compound, symmetry, theory, remark, mixing enthalpy with respect to R3 LiFeTi2O6 and R3 LiFeHf2O6 [meV per atom]
rhombohedral LiFeHfTiO6, R3, WC, doubtful: it includes the strain energy of another functional's geometry, -0.125